## Rh4Zn2SnSi [P4/mmm], Bi substituting for Sn, 1 in 4
LDA results
remark: doubtful: it includes the strain energy of another functional's geometry
substitution energy: 1.68 eV

## PbTe₃ [P4/nmm], Se_Te (next to 6 Te), 1/24 substitution
r2SCAN+rVV10+SOC results
remark: doubtful: it includes the strain energy of another functional's geometry
substitution energy: 0.09 eV